Calculated properties

tetragonal CoNiPdPt (space group I-4m2) was studied in r²SCAN, where its net magnetic moment μ equals 0.96 μB per atom.
Within HSE06, Ra2TeS (space group R-3m) is found to have a calculated direct band gap of 2.82 eV, a calculated band gap with SOC of 2.32 eV and a calculated spin-orbit-corrected direct band-gap energy of 2.58 eV.
monoclinic Sr3Fe2IrO9 (space group C2/m) was studied in r2SCAN+U, where its electron band mass equals 1.20 mₑ.
cubic Cs2CaGeBr6 (space group Fm-3m) was studied in r2SCAN+rVV10, where its mean Bader effective charge QB of Cs equals 0.87 e, its mean Bader effective charge QB of Ca equals 1.54 e, its mean Bader effective charge QB of Ge equals 1.06 e and its mean Bader effective charge QB of Br equals -0.72 e.
Within r²SCAN, triclinic AcAg5S4 (space group P-1) is found to have a mean atomic volume of 24.2 A^3/atom.
Within r²SCAN, cubic Y4Rh7Sb6 (space group Im-3m) is found to have a mean atomic volume of 19.7 A^3/atom.
Within r²SCAN, cubic V6CrRu (space group Pm-3) is found to have a V 3d projected DOS at the Fermi level (states/eV per V atom) of 0.81, a Cr 3d projected DOS at the Fermi level (states/eV per Cr atom) of 0.86 and a Ru 4d projected DOS at the Fermi level (states/eV per Ru atom) of 0.30.
tetragonal Rb3SiF7 (space group P4/mbm) was studied in HSE06, where its calculated direct band gap equals 8.06 eV and its calculated band gap with SOC equals 8.05 eV.
tetragonal RbKUO4 (space group I4mm) was studied in r²SCAN, where its Rb 4p electron count per atom (filled states) equals 5.9, its centre of gravity of the occupied Rb 4p states with respect to the top of the valence band equals -9.53 eV, its K 3p electron count per atom (filled states) equals 6.0, its centre of gravity of the occupied K 3p states with respect to the top of the valence band equals -12.53 eV, its U 6d electron count per atom (filled states) equals 1.7 and its centre of gravity of the occupied U 6d states with respect to the top of the valence band equals -3.15 eV.
tetragonal RbNa2MoO4 (space group I-42m) was studied in r2SCAN+U, where its unsigned quadrupole coupling constant (QCC) of Na equals 5.52 MHz, its highest Na NQR frequency equals 2.76 MHz, its EFG Vzz (Mo) equals 11.7 ×10²¹ V/m², its Mo quadrupolar asymmetry parameter ηQ equals 0.00, its unsigned quadrupole coupling constant (QCC) of Mo equals 6.22 MHz and its highest Mo NQR frequency equals 1.87 MHz.
Within r²SCAN, rhombohedral CaCu9Ag2 (space group R-3m) is found to have an ε2^inter(0.5 eV) of 85, an ε2^inter(0.75 eV) of 59, an ε2^inter(1 eV) of 43, an ε2^inter(1.25 eV) of 33, an ε2^inter(1.5 eV) of 19 and an ε2^inter(2 eV) of 11.
orthorhombic Sc6Rh5Ir (space group Cmmm) was studied in r²SCAN, where its ε′(633 nm) equals -7.0 and its imaginary part of the dielectric function at 633 nm equals 10.
Within r²SCAN, Ti5TaRu6 (space group Immm) is found to have a plasma frequency ωp of 4.35 eV, a r.m.s. Fermi speed of 6.62 ×10⁵ m/s, a ρλ of 17.8 ×10⁻¹⁶ Ω m², a min. plasma freq. of 4.08 eV, an ωp,max of 4.54 eV and a ρλ product along the best axis of 16.1 ×10⁻¹⁶ Ω m².
Within r²SCAN, tetragonal RbBaPaO4 (space group I4mm) is found to have a nearest-neighbour bond length d(Pa–O) of 2.09 Å, a nearest-neighbour bond length d(Ba–O) of 2.61 Å and a nearest-neighbour bond length d(Rb–O) of 2.71 Å.
triclinic K3H2At3 (space group P-1) was studied in r2SCAN+rVV10, where its mean Bader effective charge QB of K equals 0.82 e, its mean Bader effective charge QB of H equals -0.02 e and its mean Bader effective charge QB of At equals -0.81 e.
tetragonal BaScMgBi2 (space group I-4m2) was studied in r2SCAN+rVV10, where its Ba 5d projected DOS at the Fermi level (states/eV per Ba atom) equals 0.79, its Sc 3d projected DOS at the Fermi level (states/eV per Sc atom) equals 1.08, its Bi 6s projected DOS at the Fermi level (states/eV per Bi atom) equals 0.007 and its Bi 6p projected DOS at the Fermi level (states/eV per Bi atom) equals 0.096.
C8H11N7O5 (space group P-1) was studied in r2SCAN+rVV10, where its ΔE_hull equals 433 meV per atom, its cohesive energy equals 4.50 eV atom⁻¹ and its crystal density equals 1.68 g/cm3.
Within r²SCAN, hexagonal Pt2HfIn (space group P6_3/mmc) is found to have a ΔHf of -0.93 eV atom⁻¹.
Within r²SCAN, Zn2Ga3 (space group C2/m) is found to have a DOS at EF of 0.33 per eV per atom.
Within r²SCAN, hexagonal Ba2Ca3Al5Sn (space group P-6m2) is found to have a plasma frequency ωp of 2.15 eV, a r.m.s. Fermi speed of 4.43 ×10⁵ m/s, a ρλ of 49.4 ×10⁻¹⁶ Ω m², a min. plasma freq. of 1.49 eV, an ωp,max of 2.41 eV and a ρλ product along the best axis of 39.1 ×10⁻¹⁶ Ω m².
orthorhombic plutonium sesquiselenide (space group Pnma) was studied in r2SCAN+rVV10, where its net magnetic moment μ equals 2.00 μB per atom.
monoclinic C13H8ClNO4 (space group Cc) was studied in r2SCAN+rVV10 shifted to the HSE06 gap, where its refractive index for 589 nm light polarised parallel to the b-axis equals 1.64, its 589 nm refractive index for polarization 31° off the c-axis equals 1.89 and its refractive index for 589 nm light polarised at an angle of 50° to the a-axis equals 1.98.
monoclinic AgTeS2O8 (space group C2/m) was studied in HSE06, where its calculated electronic band gap equals 2.12 eV.
Within r²SCAN, tetragonal SrPd2Ga2 (space group P4/nmm) is found to have a bulk modulus of 87 GPa.